Simulation summary

Formula & Space group & System & Functional & Remark & Result & measured \\
\hline
MgAu2HfO4 & C2/c & - & HSE06 & - & calculated minimum vertical gap between the valence and conduction bands 2.91 eV & - \\
trigonal KLa2AsSe2 & #164 & - & HSE06 & - & calculated minimum vertical gap between the valence and conduction bands 1.97 eV; calculated electronic band gap E_g with SOC included 1.41 eV & - \\
orthorhombic Si2BC2P(100) surface & #36 & - & r2SCAN & - & specific surface energy 2.38 J/m2 & - \\
monoclinic Fe3Se7 & #14 & no spin & r2SCAN+rVV10 & - & volumetric mass density 6.95 g/cm³; cohesive energy (E_coh) 3.65 eV per atom; total DOS at the Fermi energy 0.097 per eV per atom & - \\
monoclinic Na5Mg10In4GaTe20(201) surface & #4 & - & r2SCAN+rVV10 & perhaps lowered by a distortion & specific surface energy 0.42 J/m2 & - \\
tetragonal Mn4BSb2 & #140 & - & r2SCAN & - & E_f -0.12 eV per atom & - \\
orthorhombic SrCaNi2B2N2 & #51 & - & r2SCAN+rVV10 & - & modulus of rigidity (G) 70 GPa; modulus of elasticity 179 GPa & - \\
rhombohedral Li7NiSn3 & #160 & - & r2SCAN & - & net spin moment 0.00 μB/atom & - \\
tetragonal ThMgPN & #129 & - & HSE06 & - & calculated minimum vertical gap between the valence and conduction bands 2.05 eV; calculated electronic band gap E_g with SOC included 1.78 eV; volumetric mass density 6.53 g/cm³; energy relative to competing phases -30 meV/atom & - \\
hexagonal Ta8W8PtC8N7 & #187 & - & r2SCAN & - & net spin moment 0.00 μB/atom & - \\
orthorhombic Co2Ni & #71 & - & r2SCAN & - & E_f 0.02 eV per atom & - \\
zinc-blende AlAs(110) surface & #216 & - & r2SCAN & - & ΔE_Cl* (r2SCAN) -0.83 eV & - \\
orthorhombic OsIr2 & #71 & - & r2SCAN & - & bulk modulus B 397 GPa & - \\
monoclinic Si3SbAs3 & #12 & - & r2SCAN+D4 & - & cell volume per atom 24.2 Å^3/atom & - \\
trigonal InAlWO6 & #150 & - & r2SCAN+rVV10 & - & modulus of rigidity (G) 90 GPa; modulus of elasticity 235 GPa & - \\
tetragonal Sr2RuMoO8 & #82 & - & r2SCAN & - & volumetric mass density 4.74 g/cm³; energy relative to competing phases 0 meV/atom; cohesive energy (E_coh) 5.48 eV per atom & - \\
RbAlTaO3F3 & I212121 & - & r2SCAN & - & net spin moment 0.00 μB/atom & - \\
tetragonal Mg4Co2Rh5As3P3 & #123 & - & r2SCAN & - & net spin moment 0.00 μB/atom & - \\
rhombohedral Sc2In2N & #166 & neutral vacancy on the indium sublattice (V_In) & r2SCAN & - & vacancy-induced change in total magnetic moment 0.50 μB & - \\
hexagonal Ta36InSi17C18(10-10) surface & #187 & - & r2SCAN & - & specific surface energy 1.97 J/m2 & - \\
orthorhombic In2WO4(012) surface & #19 & - & r2SCAN+rVV10 & perhaps lowered by a distortion & specific surface energy 0.43 J/m2 & - \\
tetragonal NaYOs3Si3 & #129 & - & r2SCAN & - & E_f -0.56 eV per atom & - \\
Bi2Te3 & Pnma & - & optB86b-vdW & - & E_f -0.17 eV per atom & Bi2Te3 (R-3m): formation enthalpy = -77.4 kJ/mol (298 K) \\
Ag2CuNbTe4 & P-42m & - & r2SCAN & - & E_f -0.33 eV per atom & - \\